{"formula": "α-cristobalite SiO2(101) with 4.9 single silanols per nm²", "case": "band of the Hf-N stretch of NH2 bonded to Hf and N (one mode per cell) at the reacting site after the step O-HfCl3* + N2H4 → O-HfCl2(NHNH2)* + HCl (earlier: HfCl4 binds at O-H and loses Cl as HCl), 1.6 nm² cell", "xc": "rev-vdW-DF2", "remark": "not checked against measurements; the product may have lower forms; less sure, as it couples to atoms that were held", "absolute IR intensity A per cell (E-field perpendicular to the surface) [km/mol]": 24}